{"formula": "Sb2O3", "sg": "Pmmn", "observed": "Sb2O3 (phase not stated): density = 5.67 g/cm³ (printed as specific gravity)", "xc": "rev-vdW-DF2", "mass density [g/cm3]": 5.702, "mean NN distance [Å]": 2.043, "unit cell dimension a [Å]": 3.382, "b-axis length [Å]": 13.06, "lattice parameter c [Å]": 3.843, "shortest Sb nearest-neighbor distance [Å]": 2.015}